r2SCAN gives the asymmetric Σ17 61.9° (1 -5 5)/(-7 -1 1) GB in fluorite-type CoSi2 with interstitial O (site no. 1 of 77 in order of increasing energy from a machine-learning potential, 0.99 solutes per nm²) (remark: not checked against measurements; may depend on the cell's size) an energy change on segregation from the most stable site in bulk CoSi2 (negative for binding) of -1.46 eV.